Calculated properties

* H-terminated Si(001)-(2×1) except at the reaction site, reaction SiHCl3(g) → SiCl3* + H* (dissociative adsorption) at the two atoms of one dimer (bare Si and bare Si), lateral cell area of 2.36 nm²: transition-state theory on RPBE//r2SCAN+rVV10 (remark: r2SCAN+rVV10 missed its lab check on barriers) log rate (base 10, s⁻¹ per free site) with the gas at 1 Torr as the initial state, at 400 °C -4.3, log rate (base 10, s⁻¹ per free site) with the gas at 1 Torr as the initial state, at 600 °C -3.0, log rate (base 10, s⁻¹ per free site) with the gas at 1 Torr as the initial state, at 800 °C -2.1, log rate (base 10, s⁻¹ per free site) with the gas at 1 Torr as the initial state, at 1000 °C -1.5
* α-cristobalite SiO2(101) with 4.9 single silanols per nm², etch step (*CH2)SiF2(CH3) + H2O(g) → *CH3 + SiF2(CH3)(OH)(g) (H2O breaking the last Si-C back bond), 1.63 nm² cell: transition-state theory on rev-vdW-DF2//r2SCAN+rVV10 (remark: r2SCAN+rVV10 missed its lab check on barriers) log10 of the rate of passage through the TS in s⁻¹ per free site from the gas-phase reactant at 1 Torr and 25 °C -23.8, log10 of the rate of passage through the TS in s⁻¹ per free site from the gas-phase reactant at 1 Torr and 250 °C -13.0, log10 of the rate of passage through the TS in s⁻¹ per free site from the gas-phase reactant at 1 Torr and 600 °C -7.2, log₁₀ of the surface reaction rate constant k (s⁻¹) from the adsorbed state at 25 °C -22.4, log₁₀ of the surface reaction rate constant k (s⁻¹) from the adsorbed state at 250 °C -7.6, log₁₀ of the surface reaction rate constant k (s⁻¹) from the adsorbed state at 600 °C 0.3
* otherwise H-covered Si(001)-2×1, reaction NH3(g) → NH2* + H* (dissociative adsorption) at the two atoms of one dimer (bare Ge and bare Ge), 2.36 nm² cell: transition-state theory on rev-vdW-DF2//r2SCAN+rVV10 (remark: r2SCAN+rVV10 missed its lab check on barriers) log rate (base 10, s⁻¹ per free site) with the gas at 1 Torr as the initial state, at 400 °C 1.2, log rate (base 10, s⁻¹ per free site) with the gas at 1 Torr as the initial state, at 600 °C 1.5, log rate (base 10, s⁻¹ per free site) with the gas at 1 Torr as the initial state, at 800 °C 1.7, log rate (base 10, s⁻¹ per free site) with the gas at 1 Torr as the initial state, at 1000 °C 1.9, log10 k (s⁻¹) for barrier crossing from the adsorbed state, 400 °C 4.2, log10 k (s⁻¹) for barrier crossing from the adsorbed state, 600 °C 6.0